Computed values

Within DFT-r2SCAN, Fe6NiP4 in P-6m2 is found to have a DOS at the Fermi level of 0.51 per eV per atom.
Bi2InSe4 in R-3m was studied in r²SCAN+rVV10, where its DOS at the Fermi level equals 0.85 per eV per atom.
AcMgTlH in P4/nmm was studied in DFT-r2SCAN, where its DOS at the Fermi level equals 0.39 per eV per atom.
Y2PtAu in Amm2 was studied in DFT-r2SCAN, where its DOS at the Fermi level equals 0.57 per eV per atom.
Within r²SCAN+rVV10, SrCaY2Te4 in P2/m is found to have a DOS at the Fermi level of 0.44 per eV per atom.
Within DFT-r2SCAN, PrMnB4 in Pbam is found to have a DOS at the Fermi level of 0.25 per eV per atom.
Cu2CoBr5 in Cm was studied in r²SCAN+U+rVV10, where its DOS at the Fermi level equals 0.37 per eV per atom.
Within DFT-r2SCAN, Sc6CSb2 in Fm-3m is found to have a DOS at the Fermi level of 0.52 per eV per atom.
MoRu in Cmmm was studied in DFT-r2SCAN, where its DOS at the Fermi level equals 0.47 per eV per atom.
MgPdZnGa2 in P21/m was studied in DFT-r2SCAN, where its DOS at the Fermi level equals 0.22 per eV per atom.
ZnAl5 in P4/mmm was studied in DFT-r2SCAN, where its DOS at the Fermi level equals 0.32 per eV per atom.
Within DFT-r2SCAN, Cu4AgAu7 in P-1 is found to have a DOS at the Fermi level of 0.26 per eV per atom.
LuCuAs2 in P4/nmm was studied in DFT-r2SCAN, where its DOS at the Fermi level equals 0.20 per eV per atom.
ScCu2Ge2 in I4/mmm was studied in DFT-r2SCAN, where its DOS at the Fermi level equals 0.21 per eV per atom.
Mn3SeI7 in P3m1 was studied in r²SCAN+U+rVV10, where its DOS at the Fermi level equals 0.63 per eV per atom.
AcCuSb2 in P4/nmm was studied in r²SCAN+rVV10, where its DOS at the Fermi level equals 0.29 per eV per atom.
Sr3In2Ga4 in C2/m was studied in DFT-r2SCAN, where its DOS at the Fermi level equals 0.42 per eV per atom.
C20H20AsF6O4S8 in P-1 was studied in r²SCAN+rVV10, where its DOS at the Fermi level equals 0.060 per eV per atom.
Within DFT-r2SCAN, SrPd2SnAs in P4/nmm is found to have a DOS at the Fermi level of 0.47 per eV per atom.
BaCeSe4 in C2/m was studied in r²SCAN+rVV10, where its DOS at the Fermi level equals 0.53 per eV per atom.
Sc6Co5Al7 in P63/mcm was studied in DFT-r2SCAN, where its DOS at the Fermi level equals 0.63 per eV per atom.
Within DFT-r2SCAN, Ac2PtZn3 in Pmm2 is found to have a DOS at the Fermi level of 0.66 per eV per atom.
Within DFT-r2SCAN, Y2MgRh5Ge2 in P4/mbm is found to have a DOS at the Fermi level of 0.27 per eV per atom.
Within DFT-r2SCAN, ScZr3Ni2 in Pmc21 is found to have a DOS at the Fermi level of 0.76 per eV per atom.
Ti4Pd in I4/mmm was studied in DFT-r2SCAN, where its DOS at the Fermi level equals 0.87 per eV per atom.
La2Pd4Ge3As in P4mm was studied in DFT-r2SCAN, where its DOS at the Fermi level equals 0.44 per eV per atom.
Ca2Co2GeC in Immm was studied in DFT-r2SCAN, where its DOS at the Fermi level equals 0.18 per eV per atom.
V2H in I41/amd was studied in DFT-r2SCAN, where its DOS at the Fermi level equals 0.71 per eV per atom.
Hf4Pd15In in P4/mmm was studied in DFT-r2SCAN, where its DOS at the Fermi level equals 0.094 per eV per atom.
Pd5Pt5Au2 in P-1 was studied in DFT-r2SCAN, where its DOS at the Fermi level equals 1.36 per eV per atom.
Within r²SCAN+rVV10, ZnSnAs2 in R3m is found to have a DOS at the Fermi level of 0.017 per eV per atom.
La2YP3 in P-3m1 was studied in r²SCAN+rVV10, where its DOS at the Fermi level equals 0.042 per eV per atom.